DFT results

compound, space group, system, method, result
LiO₈, "C2/m, #12", -, rVV10, unit-cell parameter a 7.879 Å; cell parameter along the b axis 6.016 Å; c 4.153 Å; density 2.434 g cm⁻³; mean NN distance 1.340 Å; angle between the a and c axes of the conventional cell 110.7 °
Ag₂Al₂SSe₃, "C2, #5", +3.6% uniaxial deformation along [100], r²SCAN, unit-cell parameter a 12.67 Å; cell parameter along the b axis 5.873 Å; c 5.842 Å; density 4.681 g cm⁻³; mean NN distance 2.393 Å; minimum first-shell distance around S 2.285 Å